When a (311)-oriented surface of lacunar spinel GaMo₄Se₈ (Mo (out of GaMo) termination above 2 Se and Mo) is calculated with DFT (r2SCAN), the work function is 4.06 eV.
When a (201̄)-oriented surface of Y₂MnCoSi₂C (Cm, No. 8) (Si termination above Co) is calculated with DFT (r2SCAN), the work function is 4.70 eV.
When a (110)-oriented surface of A-site-ordered perovskite SrCu₃Ru₄O₁₂ (a half layer of O termination above Cu₂Ru₂O₂) is calculated with DFT (r2SCAN), the work function is 4.90 eV.
When a (111)-oriented surface of Co₂CrGa (Fm3̄m, No. 225) (a half layer of Co termination above Ga) is calculated with DFT (r2SCAN), the work function is 4.05 eV.
When the (110) surface of VW2Mo5 (I4/mmm) (ending in W2Mo2 over VMo3) is calculated with DFT (r2SCAN), the work function is 4.71 eV.
When a (010)-oriented surface of Y₃Mg₅ (Cmmm, No. 65) (Y termination above 2 Mg) is calculated with DFT (r2SCAN), the work function is 3.50 eV.
We ran DFT (r2SCAN) on a (101̄0)-oriented surface of V₆Ga₅ (P6₃/mmc, No. 194) (2 Ga termination above 2 V) and found that its work function is 4.75 eV.
We ran r²SCAN+rVV10 on a (011̄11)-oriented surface of Ge₂Se₃ (R3̄m, No. 166) (Se termination above Ge) and found that its work function is 5.15 eV.
We ran DFT (r2SCAN) on a (100)-oriented surface of yttrium dodecaboride (Fm3̄m, No. 225) (4 B termination above 4 B) and found that its work function is 5.13 eV. As measured, YB12 (Fm-3m) has a work function of 4.6 eV.
We ran DFT (r2SCAN) on a (101)-oriented surface of ErCo₂B₂ (I4/mmm, No. 139) (a half layer of Er termination above Co) and found that its work function is 3.46 eV.
When a (101̄1)-oriented surface of BiNi₂SnO₆ (R3, No. 146) (O termination above Ni, O and O) is calculated with DFT (r2SCAN), the work function is 7.00 eV.
When the (111) surface of κ-Co3AlC (Pm-3m) (ending in half a plane of C over Co3Al) is calculated with DFT (r2SCAN), the work function is 4.98 eV.